Simulation summary

Calculations on Ba2PbTiO6 (space group R-3m) with G0W0 with spin-orbit coupling yield a calculated bandgap energy of 2.39 eV.

With DFT-r2SCAN, we obtain for Lu2Hf2O7 (space group C2/m) a r2SCAN electronic dielectric constant of 3.49.

With DFT-r2SCAN, we obtain for Co2Ir3 (space group C2/m) a formation energy of 0.04 eV per atom.

With r2SCAN+rVV10, we obtain for Ga2Ru4SnZn (space group P4/mmm) a volume of 14.1 Å³ per atom.

Calculations on H at an interstitial site in C25Sc6V24 (space group C2/m) with DFT-r2SCAN yield a binding energy (BE) of one additional H atom of 0.52 eV and an excess volume of the cell with one added H atom over the pristine cell of 0.3 Å³.

With DFT-r2SCAN, we obtain for Ag2Ta3Se6 (space group Cmc21) (no spin) a formation energy of -0.70 eV per atom.

Calculations on (C2H6)(S12) (space group R-3m) with r2SCAN+rVV10 yield a bulk modulus K of 11 GPa.

With r2SCAN+rVV10, we obtain for the (0001) surface of Ta2HgC (space group P63/mmc) a surface energy σ of 2.06 J/m2.

With HSE06, as a correction to r2SCAN+rVV10, we obtain for the (100) facet of IrO6Sr2Zn (space group I4/m) (remark: about 1.1 eV less on a face of like energy) a HSE06 ionisation potential (IP) of 6.84 eV and an E_vac − E_CBM (HSE06, most stable face) of 5.11 eV.

With DFT-r2SCAN, we obtain for B2CPa (space group I41/amd) a magnetic moment per atom of 0.00 μB/atom.

With DFT-r2SCAN, we obtain for the neutral S vacancy in Ca3NaS3Si (space group I-43m) (under sulfur-rich conditions) an energy of formation of 5.04 eV.

With r2SCANh, we obtain for SnGe2O6 (space group C2/c) a calculated bandgap energy of 4.11 eV.

Calculations on Nb4MnAlSi2 (space group I4/mcm) (compare: mixture) with RPBE against the same mixture relaxed again yield a RPBE reaction energy for formation from the competing phases of 81 meV/atom.

With DFT-r2SCAN, we obtain for the (100) facet of rock salt ErSb (space group Fm-3m) a workfunction of 4.12 eV.

With DFT-r2SCAN, we obtain for Ag7Ga6Te13 (space group C2) a signed distance to the hull of all other phases (positive above) of 16 meV/atom and an electronic DOS g(E_F) of 0.27 per eV per atom.

With DFT-r2SCAN, we obtain for the (010) facet of Cu11FeO16RbSr3 (space group Cm) a surface energy σ of 1.42 J/m2.

With DFT-r2SCAN, we obtain for Co3Ni5 (space group P-6m2) a ρ_calc of 9.23 g/cm^3, a signed distance to the hull of all other phases (positive above) of 28 meV/atom, a cohesion energy of 4.67 eV per atom and an electronic DOS g(E_F) of 0.92 per eV per atom.

With DFT-r2SCAN, we obtain for Ta4Au2C3 (space group P-3m1) a formation energy of -0.56 eV per atom.

With the study of doping limits (r2SCAN+rVV10, against HSE06's band edges), we obtain for GeHf2Pt2Sn (space group P-4m2) a p-type dopability limit above the valence band edge of -0.73 eV and an n-type doping limit below the CBM of -0.15 eV.

With RPBE, we obtain for the (001) facet of B4Ir4Lu (space group P42/nmc) a DFT (RPBE) adsorption energy for C* of 2.61 eV.

Calculations on GdBiO3 (space group P42/m) with DFT-r2SCAN yield a volume of 18.0 Å³ per atom.

With DFT-PBEsol, we obtain for B2N2NiPdSr2 (space group P-4m2) a ρ_calc of 5.95 g/cm^3, a signed distance to the hull of all other phases (positive above) of 16 meV/atom and an electronic DOS g(E_F) of 0.11 per eV per atom.

Calculations on Cl2H8N4Zn (space group C2/m) with DFT-HSE06 yield a calculated smallest direct band-gap energy E_g,dir of 6.57 eV.

With DFT-r2SCAN, we obtain for Ba2Co3Ir5Sc8 (space group I4/mmm) a formation energy of -0.70 eV per atom.